Simulation summary

When Mo interstitial inside the layer of free-standing monolayer 2H-MoS2 is calculated with rev-vdW-DF2 (remark: the same atoms are lower as another defect; such values missed their lab check), the (1+/0) charge transition level above the VBM is 0.17 eV, the (1+/0) charge transition level below the CBM is 1.56 eV, the absolute (+1/0) transition level (vacuum level = 0) is -5.99 eV, the (0/1-) charge transition level above the VBM is 1.95 eV, the (0/1-) charge transition level below the CBM is -0.22 eV and the absolute (0/-1) transition level (vacuum level = 0) is -4.21 eV.

We ran r2SCAN on an O atom (neighbours Ga at 1.81 Å (which has 3 O), Zn at 1.96 Å (4 O), In at 2.19 Å (6 O); 3.05 Å from the defect) at an O vacancy (charge +1; the missing O was bonded to 2 Ga and 1 Zn; nearest metals Ga at 1.8 Å, Zn at 2.0 Å, Ga at 2.6 Å, Ga at 3.0 Å and Zn at 3.5 Å) in amorphous InGaZnO4 quenched at 3 K/ps (remark: not checked against measurements; a learned potential made the glass; this form is never the stable one in HSE06) and found that its isotropic hyperfine interaction constant of the ¹⁷O nucleus is -55.5 MHz, its smallest-magnitude ¹⁷O A-tensor principal component is -41.9 MHz, its principal ¹⁷O HFCC (middle in magnitude) is -42.2 MHz and its largest-magnitude principal value of the ¹⁷O hyperfine tensor is -82.4 MHz.

We ran r2SCAN on Ni_i in orthorhombic Ni2Si (space group No. 62) (remark: not checked against measurements) and found that its effective formation energy at 300 °C and exact stoichiometry is 3.33 eV.

We ran r2SCAN on cleavage through a sheet of Sc on Ru sites in the (0001) plane of Ru (space group P63/mmc) (3.95 Sc per nm² or 1 per 4 primitive cells of the plane, neutral cell, cut between atomic planes 2.13 Å apart) and found that its decohesion stress at 0.25 Å opening without atomic relaxation is 27.6 GPa, its decohesion stress at 0.45 Å opening without atomic relaxation is 34.2 GPa, its decohesion stress at 0.57 Å opening without atomic relaxation is 35.0 GPa, its decohesion stress at 0.65 Å opening without atomic relaxation is 34.7 GPa, its decohesion stress at 0.9 Å opening without atomic relaxation is 31.2 GPa and its decohesion stress at 1.4 Å opening without atomic relaxation is 20.4 GPa.